Task: estimate the LDA result for wurtzite GaN containing 25 at.% gadolinium relative to total cations (no applied stress, one SQS realization with cell contents Ga36Gd12N48, uniformly poled (one domain)) (remark: not checked against measurements).
Answer: elastic constant C11 256 GPa, elastic constant C12 130 GPa, elastic constant C13 119 GPa, elastic constant C33 255 GPa and elastic constant C44 65 GPa

Q: What does r2SCAN+rVV10 give for Al,Y-codoped polar orthorhombic (Pca2_1) ZrO2 with Al on 3.12% and Y on 3.12% of the cation sites and compensating vacancies on 1.56% of the O sites (mechanically free, single Zr30AlYO63 SQS, monodomain, long axis as 1, polarization as 3, sign of P taken from the fluorite reference) (remark: not checked against measurements)?
A: The elastic constant C11 is 333 GPa, the elastic constant C22 is 376 GPa, the elastic constant C33 is 373 GPa, the elastic constant C23 is 126 GPa, the elastic constant C13 is 102 GPa and the elastic constant C12 is 133 GPa.

Q: What does LDA give for substoichiometric polar Pca2_1 Hf0.75Zr0.25O2 with uncompensated oxygen vacancies occupying 6.25% of the O sublattice (mechanically free, single Hf24Zr8O60 SQS, monodomain, long axis as 1, polarization as 3, sign of P taken from the fluorite reference) (remark: not checked against measurements)?
A: The elastic constant C11 is 396 GPa, the elastic constant C22 is 382 GPa, the elastic constant C33 is 334 GPa, the elastic constant C23 is 126 GPa, the elastic constant C13 is 128 GPa and the elastic constant C12 is 166 GPa.

Task: estimate the LDA result for vacancy-compensated Gd-doped Pca2₁ HfO2, Gd on 6.25% of cation sites and vacancies on 1.56% of O sites ((111) film, +2% biaxial strain, Hf30Gd2O63 SQS cell, single domain, axis 1 = long axis, axis 3 ∥ P (fluorite reference)) (remark: not checked against measurements).
Answer: elastic constant C11 342 GPa, elastic constant C22 380 GPa, elastic constant C33 376 GPa, elastic constant C23 120 GPa, elastic constant C13 102 GPa and elastic constant C12 129 GPa

Task: estimate the LDA result for polar orthorhombic Hf0.5Zr0.5O2 (space group Pca2_1) with 12.5% of the cations replaced by La and 6.25% by W (mechanically free, single Hf13Zr13La4W2O64 SQS, monodomain, long axis as 1, polarization as 3, sign of P taken from the fluorite reference) (remark: not checked against measurements).
Answer: elastic constant C11 307 GPa, elastic constant C22 341 GPa, elastic constant C33 350 GPa, elastic constant C23 139 GPa, elastic constant C13 119 GPa and elastic constant C12 127 GPa

Q: What does r2SCAN+rVV10 give for wurtzite ZnO containing 33.3 at.% magnesium relative to total cations (no applied stress, one SQS realization with cell contents Zn32Mg16O48, uniformly poled (one domain)) (remark: not checked against measurements)?
A: The elastic constant C11 is 208 GPa, the elastic constant C12 is 124 GPa, the elastic constant C13 is 110 GPa, the elastic constant C33 is 197 GPa and the elastic constant C44 is 43 GPa.

Q: What does r2SCAN+rVV10 give for orthorhombic Pca21 HfO2 in which Ce occupies 12.5% of the cation sites as a cluster of neighbouring dopants (zero stress, Hf28Ce4O64 supercell, single domain, axis 1 ∥ long axis, axis 3 ∥ P (fluorite reference)) (remark: not checked against measurements)?
A: The elastic constant C11 is 374 GPa, the elastic constant C22 is 400 GPa, the elastic constant C33 is 390 GPa, the elastic constant C23 is 138 GPa, the elastic constant C13 is 121 GPa and the elastic constant C12 is 152 GPa.

Q: What does LDA give for vacancy-compensated Sr-doped Pca2₁ HfO2, Sr on 3.12% of cation sites and vacancies on 1.56% of O sites ((001) film, -3% biaxial strain, Hf31SrO63 SQS cell, single domain, axis 1 = long axis, axis 3 ∥ P (fluorite reference)) (remark: not checked against measurements)?
A: The elastic constant C11 is 482 GPa, the elastic constant C22 is 387 GPa, the elastic constant C33 is 430 GPa, the elastic constant C23 is 159 GPa, the elastic constant C13 is 164 GPa and the elastic constant C12 is 225 GPa.